Computed values

1. Ga₄LaSc₂ [No. 71]: DFT-r2SCAN interband contribution to ε_2 at 0.5 eV 34, interband contribution to ε_2 at 0.75 eV 24, interband contribution to ε_2 at 1 eV 25, interband contribution to ε_2 at 1.25 eV 26, interband contribution to ε_2 at 1.5 eV 25, interband contribution to ε_2 at 2 eV 14